DFT results

DFT-LDA predicts that the (10-10) face of Ni-Pt compound NiPt [No. 166] (t_film = 5.4 Å) has an E_vac − EF of 5.54 eV.

GGA-PBEsol predicts that the (110) surface of FeCoNi2B2 [Fmm2] (5.4 Å film) has an E_vac − EF of 4.71 eV.

vdW-DF-C09 predicts that the (10-10) face of L11 NiCu [No. 166] (t_film = 4.3 Å) has an E_vac − EF of 4.92 eV.

r²SCAN+rVV10 predicts that the (100) face of titanium monosilicide [No. 65] (t_film = 9.0 Å) has an E_vac − EF of 3.95 eV.

r²SCAN gives the (100) surface of GaAl5As6 [C2/m] (20.0 Å film) an E_vac − EF of 4.80 eV.

r²SCAN gives the (110) face of TaTiC2 (tantalum titanium carbide) [No. 123] (t_film = 6.6 Å) an E_vac − EF of 3.66 eV.

optB88-vdW gives the (100) surface of TiNiGe2 [Pmn21] (7.7 Å film) an E_vac − EF of 4.30 eV.

GGA-PBEsol gives the (010) face of TiNb2CN2 [No. 44] (t_film = 6.5 Å) an E_vac − EF of 3.15 eV.